First-principles data

Task: estimate the PET-OMat-S+D3(BJ) (machine-learned potential) result for AgZnPS4 (space group I-4).
Answer: elastic constant C44 19.76 GPa, Poisson's ratio (Hill average) 0.341, longitudinal speed of sound in a polycrystal 3.971 km/s, transverse speed of sound in a polycrystal 1.950 km/s and elastic Debye temperature 234.6 K

Task: estimate the DFT-r2SCAN result for monoclinic Cs<sub>4</sub>PbGe<sub>3</sub>Sb<sub>4</sub> (space group Cm).
Answer: mean electron mass 0.19 electron masses

Q: What does MACE-MPA-0+D3(BJ) (machine-learned potential) give for V substituting for Si in AlSiCN (space group P3m1) (1 in 18)?
A: The substitution energy is 2.34 eV.

Q: What does SevenNet-0 (machine-learned potential) give for the point defect N<sub>C</sub> in hexagonal Ti<sub>3</sub>TaC<sub>2</sub> (space group P6<sub>3</sub>/mmc) (site fraction 1/16)?
A: The substitution energy is -1.89 eV.

Q: What does DFT-r2SCAN give for cubic Cs<sub>2</sub>InCrI<sub>6</sub>(110) (space group Fm-3m) (12.5-Å-thick slab) (remark: not the ground state)?
A: The ionization potential is 5.55 eV.

Task: estimate the DFT-HSE06 result for monoclinic K<sub>6</sub>Pt<sub>3</sub>Ge<sub>2</sub>C<sub>16</sub>N<sub>18</sub> (space group C2/m) (intermediate defect pair).
Answer: shortest distance between the two Ge atoms 2.420 Å

Task: estimate the HSE12 result for the (100) surface of ScRhAu2 (space group I4/mmm) (5.8 Å film) (remark: doubtful).
Answer: density of states within about 0.2 eV of the Fermi level 0.465 states/eV per atom

Task: estimate the DFT-r2SCAN result for the (100) surface of PtSnTe (space group Pca21) (13.0 Å film).
Answer: work function 4.67 eV

Q: What does DFT-HSE06 give for a slab cut parallel to the (11-20) plane of IrRhNi<sub>2</sub>Al<sub>4</sub> (parent-cubic {110} orientation, thickness of about 8 Å, with replacement of the outermost aluminum by cobalt)?
A: The net moment is 0.77 μB per atom.

Q: What does DFT-PBEsol give for orthorhombic Ta<sub>4</sub>Pd (space group Fmmm) (remark: without LO-TO splitting)?
A: The top optical phonon is 186 cm⁻¹.

Q: What does rev-vdW-DF2 give for Hf3SSe3Te2 (space group Cm)?
A: The energy of formation is -1.23 eV per atom.

Task: estimate the MGGAC result for trigonal Ca<sub>2</sub>H<sub>3</sub>Br(11-20) (space group P-3m1) (11.6-Å-thick slab).
Answer: calculated smallest direct gap 3.109 eV